Within r²SCAN+rVV10 with HSE06 band edges, the ZrGeTe<sub>4</sub>(010) [Cmc2<sub>1</sub>]/La<sub>2</sub>Zr<sub>2</sub>O<sub>7</sub>(110) [Fd-3m] interface is found to have a valence band discontinuity ΔE<sub>v</sub> (positive if higher in ZrGeTe<sub>4</sub>) of 2.03 eV and a conduction band discontinuity ΔE<sub>c</sub> (positive if higher in ZrGeTe<sub>4</sub>) of -2.88 eV. Within r²SCAN+rVV10 with HSE06 band edges, the SrTiO<sub>3</sub>(110) [Pm-3m]/SiC(110) [F-43m] interface is found to have a valence band discontinuity ΔE<sub>v</sub> (positive if higher in SrTiO<sub>3</sub>) of -2.21 eV and a conduction band discontinuity ΔE<sub>c</sub> (positive if higher in SrTiO<sub>3</sub>) of -1.10 eV. P63/mmc WS2(0001) on I41/amd SrCu2O2(100) was studied in r²SCAN+rVV10 with HSE06 band edges, where its valence band discontinuity ΔE<sub>v</sub> (positive if higher in WS<sub>2</sub>) equals -0.383 eV and its conduction band discontinuity ΔE<sub>c</sub> (positive if higher in WS<sub>2</sub>) equals -1.97 eV. the RuTe<sub>2</sub>(110) [Pa-3]/ZrSe<sub>3</sub>(001) [P2<sub>1</sub>/m] interface was studied in r²SCAN+rVV10 with HSE06 band edges, where its valence band discontinuity ΔE<sub>v</sub> (positive if higher in RuTe<sub>2</sub>) equals -0.501 eV and its conduction band discontinuity ΔE<sub>c</sub> (positive if higher in RuTe<sub>2</sub>) equals -0.747 eV. Within r²SCAN+rVV10 with HSE06 band edges, Fm-3m MgO(100) on Pm-3m Na3OCl(100) is found to have a valence band discontinuity ΔE<sub>v</sub> (positive if higher in MgO) of -0.426 eV and a conduction band discontinuity ΔE<sub>c</sub> (positive if higher in MgO) of 2.61 eV. the BaO<sub>2</sub>(110) [I4/mmm]/CuGaS<sub>2</sub>(101) [I-42d] interface was studied in r²SCAN+rVV10 with HSE06 band edges, where its valence band discontinuity ΔE<sub>v</sub> (positive if higher in BaO<sub>2</sub>) equals -0.0150 eV and its conduction band discontinuity ΔE<sub>c</sub> (positive if higher in BaO<sub>2</sub>) equals 1.66 eV. Within r²SCAN+rVV10 with HSE06 band edges, the GaAs(110) [F-43m]/Rb<sub>2</sub>Se(110) [Fm-3m] interface is found to have a valence band discontinuity ΔE<sub>v</sub> (positive if higher in GaAs) of 1.61 eV and a conduction band discontinuity ΔE<sub>c</sub> (positive if higher in GaAs) of 0.286 eV. Within r²SCAN+rVV10 with HSE06 band edges, P4/nmm SrHBr(001) on Fm-3m PbS(100), fit 2 is found to have a valence band discontinuity ΔE<sub>v</sub> (positive if higher in SrHBr) of -2.55 eV and a conduction band discontinuity ΔE<sub>c</sub> (positive if higher in SrHBr) of 1.78 eV.